Calculated properties

Formula & System & Method & Remark & Result \\
\hline
gas-phase reaction Al(CH3CH(CH3)O)(N(CH3)2)2 → AlH(CH3CH(CH3)O)(N(CH3)2) + CH3NCH2 & - & RPBE//PBE0-D3(BJ) & not checked against measurements & ΔH_298K of reaction 112.1 kJ/mol \\
gas-phase reaction H2O + cyclo[OSiH2OSiH2OSiH2OSiH2] → HOSiH2OSiH2OSiH2OSiH2OH & second reactant: a molecular model of a siloxane ring of four Si; surface modeled: silica & PW6B95-D3(BJ)//ωB97X-D3(BJ) & not checked against measurements & 298 K reaction enthalpy -6.6 kJ/mol \\
gas-phase reaction Al(acac)Cl2 → Al(CH3)Cl2 + CH3C(O)CHCO & acac: acetylacetonate & PBE0-D3(BJ) & not checked against measurements & ΔH_298K of reaction 363.1 kJ/mol; reaction entropy ΔS at T = 298 K and p = 1 bar 217 J/(mol K) \\
the gas-phase protolysis TiF4 + (CH3)3CNH2 → Ti((CH3)3CNH)F3 + HF & - & r2SCAN-D4//ωB97X-D3(BJ) & the same calculation in ωB97M-V missed its lab check on transition metals' reaction enthalpies & 298 K reaction enthalpy 80.5 kJ/mol \\
gas-phase abstraction Ru(EtCp)(dmpd) + CH3 → Ru(cyclo[C(CHCH3)CHCHCHCH])(dmpd) + CH4 & dmpd: 2,4-dimethylpentadienyl & PW6B95-D3(BJ)//ωB97X-D3(BJ) & the same calculation in ωB97M-V missed its lab check on transition metals' reaction enthalpies & 298 K reaction enthalpy -71.5 kJ/mol \\
gas-phase reaction HfI4 → HfI3 + I & - & RPBE//PBE0-D3(BJ) & not checked against measurements & ΔH_298K of reaction 320.0 kJ/mol \\
gas-phase reaction SiI3N(C(CH3)(NCH(CH3)2))(CH(CH3)2) → SiI3NHCH(CH3)2 + CH3CH(CH3)NCCH2 & - & rev-vdW-DF2//PBE0-D3(BJ) & not checked against measurements & ΔH_298K of reaction 136.9 kJ/mol \\
gas-phase protolysis Ti(N(CH3)2)3Cp + HCl → Ti(N(CH3)2)2CpCl + HN(CH3)2 & - & PW6B95-D3(BJ)//ωB97X-D3(BJ) & the same calculation in ωB97M-V missed its lab check on transition metals' reaction enthalpies & 298 K reaction enthalpy -109.1 kJ/mol \\
gas-phase reaction SbH2(NEt2) → SbH + HNEt2 & - & r2SCAN-D4//PBE0-D3(BJ) & not checked against measurements & ΔH_298K for the reaction 63.8 kJ/mol \\
the gas-phase insertion WBr5 + SiH2 → W(SiH2Br)Br4 & - & r2SCAN-D4//ωB97X-D3(BJ) & the same calculation in ωB97M-V missed its lab check on transition metals' reaction enthalpies; strong spin-orbit coupling is left out; the bond is only partly broken in the product & 298 K reaction enthalpy -265.1 kJ/mol \\
ligand-exchange pathway from MoOCl$_{4}$ + SiH(CH$_{3}$)$_{3}$ to MoH(O)Cl$_{3}$ + SiCl(CH$_{3}$)$_{3}$ in the gas phase & - & r2SCAN-D4//ωB97X-D3(BJ) & not checked against measurements & 298 K reaction enthalpy -48.0 kJ/mol \\
gas-phase ligand exchange Rh(C2H4)2Cp + Al(CH3)3 → Rh(C2H4)2(CH3) + Al(CH3)2Cp & - & ωB97M-V//ωB97X-D3(BJ) & not checked against measurements & 298 K reaction enthalpy 128.3 kJ/mol; ΔG of reaction at 100 °C and 1 bar 123.5 kJ/mol; ΔG of reaction at 200 °C and 1 bar 121.7 kJ/mol; ΔG of reaction at 300 °C and 1 bar 119.8 kJ/mol; ΔG of reaction at 400 °C and 1 bar 117.9 kJ/mol \\
the gas-phase reaction Hf(NHiPr)(NMe2)3 → HfH(NMe2)3 + HN=CMe2 & - & ωB97M-V//PBE0-D3(BJ) & not checked against measurements & ΔH_298K for the reaction 172.4 kJ/mol; free energy change ΔG for the reaction at 298 K, 1 bar 120 kJ/mol; free energy change ΔG for the reaction at 500 K, 1 bar 82 kJ/mol; free energy change ΔG for the reaction at 700 K, 1 bar 43 kJ/mol \\
the gas-phase reaction Nb((CH3)3CN)(N(CH3)2)3 → Nb(N(CH3)2)3 + (CH3)3CN & - & RPBE//PBE0-D3(BJ) & not checked against measurements; a species has a lower, rearranged form & ΔH_298K of reaction 494.1 kJ/mol \\
the gas-phase reaction Y(MeCp)3 + H2O → Y(MeCp)2(OH) + MeCpH & - & ωB97M(2)//PBE0-D3(BJ) & not checked against measurements & ΔH_298K for the reaction 20.4 kJ/mol \\
the gas-phase reaction cod → cyclo[CH2CH2CHCHCH2CHCHCH] + H & cod: 1,5-cyclooctadiene & ωB97M(2)//PBE0-D3(BJ) & not checked against measurements & ΔH_298K of reaction 360.5 kJ/mol \\
gas-phase abstraction Ru(cymene)(chd) + H → Ru(cyclo[CH2CHCHCHCHCH])(cymene) + H2 & chd: 1,3-cyclohexadiene, cymene: p-cymene & PBE0-D3(BJ)//ωB97X-D3(BJ) & the same calculation in ωB97M-V missed its lab check on transition metals' reaction enthalpies & 298 K reaction enthalpy -66.9 kJ/mol \\
gas-phase reaction Rh(Me-amd)(CO)2 + H2 → RhH(CO)2 + HMe-amd & Me-amd: N,N'-dimethylacetamidinato & PBE0-D3(BJ) & not checked against measurements & ΔH_298K for the reaction 119.4 kJ/mol; reaction entropy ΔS$_{r}$ (298 K, 1 bar) 70 J/(mol K) \\
WOF$_{4}$ + SiH$_{2}$Cl$_{2}$ → W(SiH$_{2}$ClO)ClF$_{4}$ (addition, gas phase) & - & PBE0-D3(BJ)//ωB97X-D3(BJ) & not checked against measurements & 298 K reaction enthalpy -32.3 kJ/mol \\
gas-phase conversion of TaF$_{5}$ to Ta(CH$_{3}$O)F$_{4}$ via protonolysis by CH$_{3}$OH with release of HF & - & r2SCAN-D4//ωB97X-D3(BJ) & the same calculation in ωB97M-V missed its lab check on transition metals' reaction enthalpies & 298 K reaction enthalpy 11.8 kJ/mol \\
gas-phase reaction CoBr2 + H2 → CoHBr + HBr & - & CCSD(T)//PBE0-D3(BJ) & not checked against measurements & ΔH_298K for the reaction 156.3 kJ/mol \\
gas-phase reaction SiH2(NMe2)2 + NH3 → SiH2(NH2)(NMe2) + HNMe2 & - & PBE0-D3(BJ) & not checked against measurements & ΔH_298K for the reaction 6.1 kJ/mol; reaction entropy ΔS$_{r}$ (298 K, 1 bar) 28 J/(mol K) \\
gas-phase protolysis Rh(C2H4)2Cp + HCOOH → Rh(C2H4)2(HCOO) + CpH & - & PBE0-D3(BJ)//ωB97X-D3(BJ) & the same calculation in ωB97M-V missed its lab check on transition metals' reaction enthalpies & 298 K reaction enthalpy 86.3 kJ/mol \\
gas-phase reaction HfI4 + Si(NH2)(OSiH3)3 → Hf(NH2)I3 + SiI(OSiH3)3 & second reactant: a molecular model of an amino group on oxide; surface modeled: silicon oxynitride & CCSD(T)//ωB97X-D3(BJ) & not checked against measurements; the pair has a much lower bound form, so the molecule may stay on the site instead & 298 K reaction enthalpy 53.3 kJ/mol \\